First-principles data

Au₂Te₂Se (C2/m, No. 12) by optB88-vdW (remark: without LO-TO splitting) -> highest zone-center phonon 118 cm⁻¹
Hf₅TiS₆ (P6̄2m, No. 189), (0001) in-plane biaxial strain of +1% by PET-OMAD-S (machine-learned potential) (remark: without LO-TO splitting) -> highest zone-center phonon 363 cm⁻¹
SnSi₃ (P6̄m2, No. 187) by r2SCAN meta-GGA (remark: without LO-TO splitting) -> highest zone-center phonon 467 cm⁻¹
Sc4NbV3Si4 (I-42m) by DFT (PBEsol) (remark: without LO-TO splitting) -> highest zone-center phonon 373 cm⁻¹